DFT results

formula	space group	system	functional	remark	result
Ca3PdIn3Ge2	P31m, trigonal	aluminum-on-germanium substitution (AlGe), 1 of 6 replaced	DFT-r2SCAN	-	cell parameter a 7.356 angstrom; cell length c 4.447 angstrom; average distance from the dopant site to its 9 nearest neighbors 3.060 angstrom; atomic volume change ΔΩ/Ω_0 0.736 %
MgHfPtZn	F-43m, cubic	neutral hafnium on the platinum site (HfPt), 32-atom host supercell, chemical potentials taken from the elemental phases	DFT-HSE06	doubtful: it includes the strain energy of another functional's geometry	formation enthalpy 5.2 eV
Ti3Al2	R-3m, rhombohedral	tantalum-on-titanium substitution (TaTi) (next to 6 Al and 8 Ti), 1 of 21 replaced	r2SCAN+rVV10	-	near-Fermi-level density of states (DOS, window half-width ≈ 0.4 eV) 0.632 states/eV per atom; spin polarization ratio near the Fermi energy -10.36 %; total spin moment per cell 9.753 μ_B; maximum site-projected spin moment 0.808 μ_B
CsY2Br7	Cmmm, orthorhombic	-	AM05	-	atomic volume 36 A^3/atom
Cs2GeCl3Br	Fmm2, orthorhombic	-	evGW0@r2SCAN	-	calculated band gap 2.8 eV
La2CuSi2	C2/m, monoclinic	(010)-oriented surface, 8.4 Å thick layer	DFT-r2SCAN	-	average nearest-neighbour interatomic distance 2.620 angstrom; z_max − z_min of the slab's atomic positions 6.783 angstrom; min. internuclear distance 2.307 angstrom
Zr2FeSi2	P4/mbm, tetragonal	(100)-oriented surface, 12.3 Å thick layer	DFT-HSE06	-	E_vac − E_F 3.6 eV
UNI	P4/nmm	sheet, 2 layers	HSE06+D3(BJ)	doubtful	calculated band gap 1.1 eV
TiSiSb	P4/nmm, tetragonal	(100)-oriented surface, 5.4 Å thick layer	DFT-HSE06	doubtful: it includes the strain energy of another functional's geometry	surface energy σ 1.6 J/m2
Sn3Se4S2	Cm	-	rev-vdW-DF2	-	formation energy referenced to the R-3m phases of SnS2 and SnSe2 7.372 meV per atom
Rb2Cu2HfTe4	C222	-	DFT-r2SCAN	-	m_e* 0.54 m_0
C14 CeOs2	P63/mmc	(10-10) surface, 9.2 Å film	PET-OMat-S (machine-learned potential)	-	surface energy σ 1.8 J/m2
Ba3Zr2TiO9	P-3m1, trigonal	gadolinium-on-barium substitution (GdBa) (site 2 of 2), 1 of 9 replaced	RS-DDH	-	calculated highest occupied to lowest unoccupied eigenvalue gap 0.000 eV
FeCo3Pt4	I4/mmm, tetragonal	neutral platinum on the iron site (PtFe), 32-atom host supercell	DFT-r2SCAN	-	mean radial displacement of the defect's first coordination shell (positive outward) 0.030 angstrom; greatest distance moved by any host atom 0.056 angstrom
Hf3Zr4VN8	R-3m, rhombohedral	neutral nitrogen-site vacancy (v(N)) (next to 3 Hf and 3 Zr), 32-atom host supercell	DFT-r2SCAN	-	near-Fermi-level density of states (DOS, window half-width ≈ 0.4 eV) 0.260 states/eV per atom; spin polarization ratio near the Fermi energy -14.98 %; total spin moment per cell 3.761 μ_B; maximum site-projected spin moment 1.940 μ_B
Ti2RuB2	P4/mbm	neutral Ti vacancy, 30-atom cell	DFT-HSE06	-	near-Fermi-level density of states (DOS, window half-width ≈ 0.4 eV) 0.227 states/eV per atom